Computed values

bare Mo(110), surface Mo atom (bonded to 10 Mo, and to 3 C of the adsorbate; 0.1 Å above the adsorbate-free surface's top heavy atom) beside reacted thiophene (rearranged), coverage 0.89 per nm² | RPBE ΔSCF on r2SCAN+rVV10 geometries (remark: its lab check passed, but had no case like this; other products may be lower) | binding energy of the Mo 3d5/2 photoemission line (zero at the Fermi level, calibrated using one measured line) 227.78 eV | molybdenum 3d5/2 core-electron binding energy shift (ΔCEBE) from the same level in the substrate -0.12 eV